Computed values

| Crystal | Symmetry | Case | Method | Density of states N(E) averaged over approximately EF ± 0.4 eV [states/eV per atom] |
|---|---|---|---|---|
| CaGa3Rh | I4mm | substitutional Al impurity at the Ga site (Al_Ga) (8-fold site), 1 in every 15 substituted | PBEsol | 0.474 |
| Ir3Rh2 | I4/mmm | neutral Ir vacancy (next to 8 Ir and 4 Rh), 25-atom cell | HSE06 | 0.797 |